Calculated properties

Calculations on Na4KI5 (Immm) with r2SCAN meta-GGA yield a min. optical phonon freq. at Γ (imag. as negative) of 32.60 cm-1. With DFT (PBEsol), we obtain for Ag2GaBO4 (I-4) (-0.75% biaxial strain in the (001) plane) a min. optical phonon freq. at Γ (imag. as negative) of 54.48 cm-1. Calculations on Ga2Al2P3As (P3m1) with GFN1-xTB (tight binding) yield a min. optical phonon freq. at Γ (imag. as negative) of 49.54 cm-1. Calculations on Be2GeSiP4 (I-4) with r2SCAN meta-GGA yield a min. optical phonon freq. at Γ (imag. as negative) of 168.6 cm-1, an isotropic average of the lattice thermal conductivity tensor at 300 K of 73.98 W/m-K, a 300 K lattice thermal conductivity (LTC) transverse to the c axis of 74.51 W/m-K, a c-axis κ_lat at 300 K of 72.94 W/m-K and an orientation-averaged phonon thermal conductivity at 300 K for isotopically pure material of 83.33 W/m-K. Calculations on TiMo2 (Fd-3m) with SevenNet-l3i5 (machine-learned potential) yield a min. optical phonon freq. at Γ (imag. as negative) of 104.1 cm-1. With r2SCAN meta-GGA, we obtain for D022 VPt3 (I4/mmm) (+2% biaxial strain in the (100) plane) a min. optical phonon freq. at Γ (imag. as negative) of 99.27 cm-1. Calculations on niobium disilicide (Cmcm) with CHGNet 0.3.0 (machine-learned potential) yield a min. optical phonon freq. at Γ (imag. as negative) of 78.62 cm-1. Calculations on Rb3LiI8 (Cm) with DFT (PBEsol) yield a min. optical phonon freq. at Γ (imag. as negative) of -108.1 cm-1, an average high-frequency dielectric constant of 5.991 and a directionally averaged long-wavelength refractive index of 2.448. With r2SCAN meta-GGA, we obtain for ScRhTe (F-43m) (+0.75% biaxial strain in the (001) plane) a min. optical phonon freq. at Γ (imag. as negative) of 164.4 cm-1. With DFT (PBEsol), we obtain for TiRuCoGa (F-43m) (at 8 GPa) a min. optical phonon freq. at Γ (imag. as negative) of 243.4 cm-1. Calculations on CN2OS2 (P2_12_12_1) (at 4 GPa) with r2SCAN+D3(BJ) yield a min. optical phonon freq. at Γ (imag. as negative) of 66.42 cm-1. Calculations on BaSrPdAg (Amm2) (-2% biaxial strain in the (001) plane) with r2SCAN meta-GGA yield a min. optical phonon freq. at Γ (imag. as negative) of 63.44 cm-1.